The recoil ejection of AlH from the surface of initially clean Al(111) with 14.5 H atoms added per nm² (outward-normal kick to AlH (3× Al-H surface bonds, Al at −1.58 Å relative to the highest atom), 0.83 nm² cell area, 0 K, one trajectory, 4.146 eV recoil, fragment comprising the kicked atoms and ligands that remained bound to them, less any that dissociated) was studied in r2SCAN molecular dynamics, where its height of the departing fragment above its starting position at 116.72 fs equals 3.52 Å and its height of the departing fragment above its starting position at 141.55 fs equals 4.00 Å.
Within r2SCAN molecular dynamics, the recoil ejection of Hf from the surface of reconstructed clean monoclinic HfO2(001) in which each replaced O then gave way to 2 F, at 0.9 per nm² (kick along the outward normal to the Hf atom, which has 5 Hf-O and 1 Hf-F bonds to the surface and lies 1.20 Å below the highest atom, 1.06 nm² cell at 0 K, one trajectory after a recoil of 18.36 eV, the departing fragment being the kicked atoms with any ligands that hung on them, less any that have broken away) is found to have a height of the departing fragment above its starting position at 13.32 fs of 0.58 Å, a height of the departing fragment above its starting position at 24.37 fs of 1.03 Å, a height of the departing fragment above its starting position at 38.99 fs of 1.56 Å, a height of the departing fragment above its starting position at 52.48 fs of 2.01 Å, a height of the departing fragment above its starting position at 70.02 fs of 2.54 Å and a height of the departing fragment above its starting position at 89.62 fs of 3.02 Å.
Within r2SCAN molecular dynamics, the recoil ejection of W from the surface of initially clean W(110) with 7.1 Cl atoms added per nm² (kick along the outward normal to the W atom, which has 10 W-W and 2 W-Cl bonds to the surface and lies 1.93 Å below the highest atom, 0.85 nm² cell at 0 K, one trajectory after a recoil of 13.18 eV, the departing fragment being the kicked atoms with any ligands that hung on them, less any that have broken away) is found to have a height of the departing fragment above its starting position at 157.51 fs of 3.51 Å, a height of the departing fragment above its starting position at 202.17 fs of 4.02 Å, a height of the departing fragment above its starting position at 260.22 fs of 4.52 Å and a height of the departing fragment above its starting position at 367.31 fs of 5.00 Å.